| formula | case | theory | remark | distance along the interface normal from the film's last cations to the 1st electrode layer [angstrom] | interface-plane rumpling on the electrode side [angstrom] | Bader charge summed over the near half of the electrode, per interface area [e/nm²] | mean O Bader charge (outermost O sites of the film) [e] | maximum height of the film's O atoms above its outermost cation plane [angstrom] |
|---|---|---|---|---|---|---|---|---|
| a shorted capacitor of polar (Pca21) Hf0.5Zr0.5O2 (111) between Ru(0001) electrodes | 6 cation planes thick, ordered alloy, hcp Ru strained to fit the film, abrupt single-domain model, polarization counted from cubic fluorite, with Sn in place of all the outermost cations at its top interface, polarized toward the top interface, at the interface that the polarization points toward | r²SCAN+rVV10 | not checked against measurements | 2.74 | 0.21 | 2.47 | -1.16 | 1.51 |